| Crystal | Space group | System | Method | DOS within ~0.2 eV of E_F [states/eV per atom] |
|---|---|---|---|---|
| CaYZn2Ga4 | Amm2, no. 38 | cell parameters taken from CaYAu2Ga4 | MS0 | 0.339 |